DFT results

Formula, Symmetry, Case, Functional, Result
W3Zn, Pm-3n, -, GGA-PBEsol, density of states within about 0.2 eV of the Fermi level 0.417 states/eV per atom
SnSTe, P6_3mc, +1% strain applied along the [1-100] axis, HSE03+SOC, density of states within about 0.2 eV of the Fermi level 0.159 states/eV per atom
MoRh, Cmmm, using the VRh cell parameters, TM, density of states within about 0.2 eV of the Fermi level 0.864 states/eV per atom; mean Fermi velocity 3.579 10⁵ m/s
YAg3Ge, P4mm, -, AM05, density of states within about 0.2 eV of the Fermi level 0.536 states/eV per atom
HfSn3Zr4O2, Fmmm, -, DFT-LDA, density of states within about 0.2 eV of the Fermi level 0.535 states/eV per atom
ordered ZrIn0.5Al0.5, P4/mmm, (100) in-plane biaxial strain of -1%, r2SCAN meta-GGA, "density of states within about 0.2 eV of the Fermi level 0.633 states/eV per atom; mean Fermi velocity 4.220 10⁵ m/s; energy relative to the unstrained cell 2.802 meV/atom; mean in-plane stress, positive in tension -2.112 GPa"
WAlSe4, Cmmm, -, r2SCAN meta-GGA, density of states within about 0.2 eV of the Fermi level 0.652 states/eV per atom
TiHfNbIr, F-43m, -, HISS, density of states within about 0.2 eV of the Fermi level 0.904 states/eV per atom; mean Fermi velocity 4.089 10⁵ m/s
Pb2CGe, P-4m2, -, SG4, density of states within about 0.2 eV of the Fermi level 0.239 states/eV per atom
TiZr2N, Immm, -, optPBE-vdW, density of states within about 0.2 eV of the Fermi level 0.812 states/eV per atom; mean Fermi velocity 2.785 10⁵ m/s
Ta3Nb4, I4/mmm, "-2.4% biaxial strain in the (001) plane, other dimensions held", HISS+SOC, "density of states within about 0.2 eV of the Fermi level 1.064 states/eV per atom; energy relative to the unstrained cell 28.45 meV/atom; mean in-plane stress, positive in tension -11.27 GPa"
L12 ZrPt3, -, -, optB88-vdW, density of states within about 0.2 eV of the Fermi level 0.189 states/eV per atom; mean Fermi velocity 3.536 10⁵ m/s